Computed values

| compound | symmetry | theory | plasma frequency ω_p [eV] | root-mean-square Fermi velocity [×10⁵ m/s] | bulk resistivity × electron mean free path [×10⁻¹⁶ Ω m²] | minimum plasma frequency [eV] | ħω_p (max) [eV] | resistivity scaling figure of merit ρλ for the best axis [×10⁻¹⁶ Ω m²] |
|---|---|---|---|---|---|---|---|---|
| PdZn | C2/m | r²SCAN | 6.96 | 10.2 | 10.7 | 5.99 | 8.11 | 8.15 |
| hexagonal Cu₁₀Si₃ | P6₃/m, no. 176 | r²SCAN | 5.93 | 8.95 | 12.9 | 5.93 | 5.94 | 12.3 |
| orthorhombic Fe₅Pd₆Cu | Immm, no. 71 | r²SCAN | 5.60 | 5.89 | 13.0 | 5.42 | 5.84 | 10.9 |
| orthorhombic LaCu₅In₇ | Imm2, no. 44 | r²SCAN | 4.69 | 7.56 | 18.1 | 4.54 | 4.94 | 16.0 |